First-principles data

[r2SCAN0] SrLiNaGeS4 [I-4, No. 82] (remark: doubtful: it includes the strain energy of another functional's geometry): E_mix (ref. Li2SrGeS4 and Na2SrGeS4, both I-42m) = -4.846 meV per atom